DFT results

A substitutional Li impurity at the Pt site (LiPt) (site 2 of 2) in D024 TiPt₃ (1 in 24) was studied in r2SCAN-L (remark: doubtful: the cell isn't fully relaxed), where its density of states N(E) averaged over approximately EF ± 0.4 eV equals 0.565 states/eV per atom.

Within r2SCAN+SOC, a (001) slab of Ca₃Au₄Ge₂ (C2/m) (15.9 Å film) (remark: doubtful: it includes the strain energy of another functional's geometry) is found to have a γ_surf of 0.67 J/m2.

Within r2SCAN+D4, a (110) slab of ordered Sr₀.₈Ca₀.₂Te (I4/mmm) (6.6 Å film) is found to have an ionisation energy of 4.91 eV.

Within r2SCAN meta-GGA, Cu₃VSeS₃ (R3m) is found to have an effective mass of electrons of 1.76 m0.